First-principles data

Compound, Symmetry, Case, Theory, Density of states N(E) averaged over approximately EF ± 0.4 eV [states/eV per atom]
Sc2Co3Al, R-3m, "Si substituting for Al, 1 in 4", DFT-LDA, 1.179